First-principles data

Task: estimate the HSE06 result for one H substituting for O in amorphous SnO₂ (site mean) (remark: a learned potential made the glass; not checked against measurements; leaves out levels buried in the valence band, so may be too shallow; some of its traps are shallow in r2SCAN, and may ionise in a larger cell).
Answer: filled Kohn-Sham defect level relative to the conduction band minimum (charge -1) -0.64 eV

Task: estimate the r2SCAN result for an O vacancy holding one H in amorphous In-Sc oxide (In:Sc = 5:1) (mean over sites) (remark: a learned potential made the glass; not checked against measurements; leaves out levels buried in the valence band, so may be too shallow; some of its traps are shallow in r2SCAN, and may ionise in a larger cell).
Answer: filled Kohn-Sham defect level relative to the conduction band minimum (charge -1) -0.44 eV

Q: What does HISS give for an O vacancy capturing one H in amorphous In-Mg-O (In:Mg = 5:1) (site mean) (remark: a learned potential made the glass; not checked against measurements; only 6 of 12 sites gave a value; leaves out levels buried in the valence band, so may be too shallow; some of its traps are shallow in r2SCAN, and may ionise in a larger cell)?
A: The filled Kohn-Sham defect level relative to the conduction band minimum (charge -1) is -1.06 eV.

Task: estimate the HSE06 (relaxed in HSE06) result for V_OH defect (one H inside an O vacancy) in a-In-Al-Zn-O with In:Al:Zn = 3:1:2 (site mean) (remark: a learned potential made the glass; not checked against measurements; leaves out levels buried in the valence band, so may be too shallow; some of its traps are shallow in r2SCAN, and may ionise in a larger cell).
Answer: filled Kohn-Sham defect level relative to the conduction band minimum (charge -1) -0.87 eV